CeNi4Al in Cmmm was studied in r2SCAN meta-GGA, where its nearest-neighbour Ni–Al distance equals 2.42 Å, its nearest-neighbour Ni–Ni distance equals 2.47 Å and its nearest-neighbour Ce–Ni distance equals 2.72 Å.

Within r2SCAN+rVV10, KHg2Br5 in P21/m is found to have a nearest-neighbour Hg–Br distance of 2.46 Å and a nearest-neighbour K–Br distance of 3.46 Å.

Sc2Ta2C3 in C2/m was studied in r2SCAN meta-GGA, where its nearest-neighbour Ta–C distance equals 2.12 Å and its nearest-neighbour Sc–C distance equals 2.31 Å.

Within r2SCAN meta-GGA, Sr2Mg3In2 in C2/m is found to have a nearest-neighbour Mg–In distance of 3.00 Å, a nearest-neighbour Mg–Mg distance of 3.06 Å and a nearest-neighbour Sr–In distance of 3.48 Å.

Ba3Fe2IrO9 in P-3m1 was studied in r2SCAN+U, where its nearest-neighbour Fe–O distance equals 1.93 Å, its nearest-neighbour Ir–O distance equals 1.95 Å and its nearest-neighbour Ba–O distance equals 2.84 Å.

Within r2SCAN meta-GGA, Sc5MgP6 in C2/m is found to have a nearest-neighbour Sc–P distance of 2.63 Å and a nearest-neighbour Mg–P distance of 2.69 Å.

CsK5At6 in C2/m was studied in r2SCAN+rVV10, where its nearest-neighbour K–At distance equals 3.51 Å and its nearest-neighbour Cs–At distance equals 3.80 Å.

KPbBrF2 in Cmcm was studied in r2SCAN meta-GGA, where its nearest-neighbour Pb–F distance equals 2.36 Å, its nearest-neighbour K–F distance equals 2.63 Å and its nearest-neighbour K–Br distance equals 3.39 Å.

Within r2SCAN+rVV10, RbK2AsBr6 in R3 is found to have a nearest-neighbour As–Br distance of 2.64 Å, a nearest-neighbour K–Br distance of 3.22 Å and a nearest-neighbour Rb–Br distance of 3.26 Å.

CsAg2SnCl8 in P-1 was studied in r2SCAN+rVV10, where its nearest-neighbour Sn–Cl distance equals 2.43 Å, its nearest-neighbour Ag–Cl distance equals 2.45 Å and its nearest-neighbour Cs–Cl distance equals 3.49 Å.

Within r2SCAN+rVV10, Cs2LiTaSe4 in Fddd is found to have a nearest-neighbour Ta–Se distance of 2.40 Å, a nearest-neighbour Li–Se distance of 2.53 Å and a nearest-neighbour Cs–Se distance of 3.69 Å.

Zr3Co2Ru in Cmmm was studied in r2SCAN meta-GGA, where its nearest-neighbour Zr–Co distance equals 2.78 Å and its nearest-neighbour Zr–Ru distance equals 2.79 Å.

K3Ho2ErSe6 in C2/m was studied in r2SCAN+rVV10, where its nearest-neighbour Er–Se distance equals 2.85 Å, its nearest-neighbour Ho–Se distance equals 2.86 Å and its nearest-neighbour K–Se distance equals 3.26 Å.

Within r2SCAN meta-GGA, LaCe2YS4 in P2/m is found to have a nearest-neighbour Y–S distance of 2.81 Å, a nearest-neighbour Ce–S distance of 2.86 Å and a nearest-neighbour La–S distance of 2.90 Å.

Within r2SCAN+rVV10, RbAgPu2Cl8 in P2/m is found to have a nearest-neighbour Pu–Cl distance of 2.66 Å, a nearest-neighbour Ag–Cl distance of 2.67 Å and a nearest-neighbour Rb–Cl distance of 3.11 Å.

C10H12ClN3O in P-1 was studied in r2SCAN+rVV10, where its nearest-neighbour H–N distance equals 1.02 Å, its nearest-neighbour C–H distance equals 1.08 Å, its nearest-neighbour C–O distance equals 1.23 Å, its nearest-neighbour C–N distance equals 1.32 Å, its nearest-neighbour C–C distance equals 1.39 Å and its nearest-neighbour H–Cl distance equals 2.09 Å.

Within r2SCAN+rVV10, GdSe2S in Cmcm is found to have a nearest-neighbour Se–Se distance of 2.73 Å and a nearest-neighbour Gd–S distance of 2.82 Å.

Within r2SCAN+rVV10, RbCrSnSe4 in Pm is found to have a nearest-neighbour Cr–Se distance of 2.55 Å, a nearest-neighbour Sn–Se distance of 2.67 Å and a nearest-neighbour Rb–Se distance of 3.39 Å.

Within r2SCAN meta-GGA, DyPdBi in F-43m is found to have a nearest-neighbour Dy–Pd distance of 2.89 Å and a nearest-neighbour Pd–Bi distance of 2.89 Å.

Within r2SCAN+rVV10, K2La2US6 in C2/m is found to have a nearest-neighbour U–S distance of 2.70 Å, a nearest-neighbour La–S distance of 2.87 Å and a nearest-neighbour K–S distance of 3.22 Å.

Within r2SCAN+rVV10, RbBe2Br5 in C2 is found to have a nearest-neighbour Be–Br distance of 2.11 Å and a nearest-neighbour Rb–Br distance of 3.57 Å.

CsNp(AsO4)2 in P-3 was studied in r2SCAN meta-GGA, where its nearest-neighbour As–O distance equals 1.63 Å, its nearest-neighbour Np–O distance equals 2.14 Å and its nearest-neighbour Cs–O distance equals 3.25 Å.

Within r2SCAN meta-GGA, Sc2HfZr in R3m is found to have a nearest-neighbour Sc–Hf distance of 3.17 Å and a nearest-neighbour Sc–Zr distance of 3.20 Å.

Rb4AsCl in I41/amd was studied in r2SCAN+rVV10, where its nearest-neighbour Rb–As distance equals 3.45 Å and its nearest-neighbour Rb–Cl distance equals 3.49 Å.

Within r2SCAN meta-GGA, Y2GaSbO7 in Imma is found to have a nearest-neighbour Sb–O distance of 1.96 Å, a nearest-neighbour Ga–O distance of 1.98 Å and a nearest-neighbour Y–O distance of 2.19 Å.

Within r2SCAN meta-GGA, TbHoSi2O7 in C2 is found to have a nearest-neighbour Si–O distance of 1.62 Å, a nearest-neighbour Ho–O distance of 2.24 Å and a nearest-neighbour Tb–O distance of 2.26 Å.

Within r2SCAN meta-GGA, Sr2ScNpO6 in P21/c is found to have a nearest-neighbour Sc–O distance of 2.12 Å, a nearest-neighbour Np–O distance of 2.14 Å and a nearest-neighbour Sr–O distance of 2.51 Å.

Within r2SCAN meta-GGA, BaCo2In3 in Cmcm is found to have a nearest-neighbour Co–In distance of 2.64 Å and a nearest-neighbour Ba–In distance of 3.56 Å.

AsTeS3 in P21/c was studied in r2SCAN+rVV10, where its nearest-neighbour As–S distance equals 2.28 Å and its nearest-neighbour Te–S distance equals 2.39 Å.

Within r2SCAN meta-GGA, MgCu4In in F-43m is found to have a nearest-neighbour Cu–Cu distance of 2.46 Å, a nearest-neighbour Cu–In distance of 2.90 Å and a nearest-neighbour Mg–Cu distance of 2.90 Å.

K2Cu2TiS4 in P42/mcm was studied in r2SCAN meta-GGA, where its nearest-neighbour Ti–S distance equals 2.27 Å, its nearest-neighbour Cu–S distance equals 2.34 Å and its nearest-neighbour K–S distance equals 3.37 Å.

BaLaIn2Sn2 in P-3m1 was studied in r2SCAN meta-GGA, where its nearest-neighbour In–Sn distance equals 2.90 Å, its nearest-neighbour La–Sn distance equals 3.32 Å and its nearest-neighbour Ba–In distance equals 3.54 Å.